DFT results

* clean Si(100)-p(2×2) buckled-dimer surface after addition of 10.2 Cl atoms per nm², recoil ejection of SiCl3 from the surface, single trajectory, recoil energy 3.347 eV, whole SiCl3 group kicked along the outward surface normal, 1 Si–Si bond to the surface, group's Si atom 1.03 Å below the topmost atom, 1.18 nm² cell, 0 K: r2SCAN molecular dynamics greatest force pulling the SiCl3 back 2.04 eV/Å, rise of the SiCl3 at the greatest force 0.930 Å, angle of its flight from the normal (as the SiCl3 comes clear) 19 degrees, kinetic energy of its lateral motion (as the SiCl3 comes clear) 0.02 eV, kinetic energy of its rotation and vibration (as the SiCl3 comes clear) 0.06 eV, kinetic energy of the slab (as the SiCl3 comes clear) 0.31 eV